First-principles data

| formula | space group | case | theory | remark | result |
|---|---|---|---|---|---|
| Pt₂B | Pnnm | - | HSE | - | electronic density of states near the Fermi level (within about 0.2 eV) 0.171 states/eV per atom |
| IrCuAl₂ | Cmme | - | GGA-PBEsol | - | electronic density of states near the Fermi level (within about 0.2 eV) 0.082 states/eV per atom |
| MgZrZn₂ | - | (110)-oriented slab, around 9 Å in thickness | HSE | - | electronic density of states near the Fermi level (within about 0.2 eV) 0.482 states/eV per atom |
| WNiSi | - | (001)-oriented slab, roughly 10 angstroms thick, using the ordered phase's crystallographic axes, outermost tungsten atoms replaced by titanium | GGA-PBEsol | - | electronic density of states near the Fermi level (within about 0.2 eV) 0.759 states/eV per atom |
| YSc5S6 | C2/m | (010) surface, 11.0 Å film | AM05 | doubtful | electronic density of states near the Fermi level (within about 0.2 eV) 0.421 states/eV per atom |
| BaLaAu₄ | P6/mmm | - | HSE | - | electronic density of states near the Fermi level (within about 0.2 eV) 0.516 states/eV per atom |
| TiTa2W2Mo4 | C2/m | (100) surface, 19.2 Å film | r²SCAN+SOC | - | electronic density of states near the Fermi level (within about 0.2 eV) 0.646 states/eV per atom |
| InGaTe | P3m1 | - | r²SCAN | - | electronic density of states near the Fermi level (within about 0.2 eV) 0.306 states/eV per atom; average Fermi velocity 8.129 10⁵ m/s |